{"formula": "ordered Sc₀.₅Al₀.₅N", "sg": "P4/mmm, no. 123", "case": "+4.5% shear strain between [100] and [001]", "xc": "HSE06", "calculated bandgap [eV]": 1.68}
{"formula": "Al3As2Sb", "sg": "Imm2", "case": "+1% biaxial strain in the (001) plane", "xc": "PBEsol", "distance from As to its farthest first-shell neighbor [Å]": 2.496, "out-of-plane strain ε⊥ for the (001) orientation [%]": -1.031}
{"formula": "Mn₃FePd₃Ni", "sg": "Imm2, no. 44", "case": "-1.5% uniaxial strain along [100]", "xc": "PBEsol", "remark": "not the ground state", "net magnetization [μ_B/atom]": 1.98}
{"formula": "Pt4Ni2Ge3", "sg": "Amm2", "case": "+0.5% uniaxial strain along [001]", "xc": "PBEsol", "strain energy Es [meV atom⁻¹]": 0.107, "uniaxial normal stress (compression negative) [GPa]": 0.401}
{"formula": "NiCu₂", "sg": "I4/mmm, no. 139", "case": "+1.6% biaxial strain in the (001) plane", "xc": "r2SCAN", "lowest ω_opt(Γ) (< 0 if imaginary) [1/cm]": 171.2}
{"formula": "Cu₂OS", "sg": "R-3m, no. 166", "xc": "PBEsol", "D(E) averaged from about 0.2 eV below to about 0.2 eV above EF [states/eV per atom]": 0.522, "mean Fermi speed [10⁵ m/s]": 4.804}
{"formula": "In₃P₂As", "sg": "I-4m2, no. 119", "xc": "r2SCAN+D4", "calculated bandgap [eV]": 0.74}
{"formula": "TiTaCo₆", "sg": "P4/mmm, no. 123", "case": "+1.5% biaxial strain in the (100) plane", "xc": "MACE-MPA-0 (machine-learned potential)", "volume per atom [Å^3/atom]": 12.1}